DFT results

Calculations on Fe on Ga's site next to Zn on Ga's site in wurtzite GaN (space group P63mc) (charge 0, spin 2, about C1 symmetry, nucleus: Ga with 4 N at 1.94 to 1.96 Å, 3.2 Å from the atom with the most spin) with DD-PBE0 on HSE06 geometries (remark: the isotropic part lacks core polarization) yield an isotropic ⁶⁹Ga hyperfine coupling a of 21.9 MHz and an axial ⁶⁹Ga hyperfine coupling b (A∥ = a + 2b) of 1.87 MHz.

Calculations on a substitutional Ca impurity at the Ga site complexed with a substitutional Sn impurity at the Ga site in β-gallium sesquioxide (space group No. 12) (charge +1, spin 1/2, on the Ga site with 6 O at a mean 2.00 Å and the Ga site with 6 O at a mean 2.00 Å, about C1 symmetry, nucleus: Ga with 4 O at 1.81 to 1.90 Å, 1.9 Å from the atom with the most spin) with DD-PBE0 on HSE06 geometries (remark: the isotropic part lacks core polarization) yield an isotropic ⁶⁹Ga hyperfine coupling a of -73.9 MHz and an axial ⁶⁹Ga hyperfine coupling b (A∥ = a + 2b) of 1.96 MHz.